First-principles data

1. near-interface interstitial H atom in the HfO2-on-GaN(0001) stack, 1.2 Å into the GaN from interface 1, the Ga face, (0001), of GaN against HfO2, bonded to 1 N at charge +1, bonded to 1 Ga + 1 Hf at charge -1: r²SCAN (remark: one site in one model; shallow levels aren't counted; its depth differs with its charge) stable charge with the Fermi level at the VBM of GaN 1 e, stable charge with the Fermi level at the CBM of GaN -1 e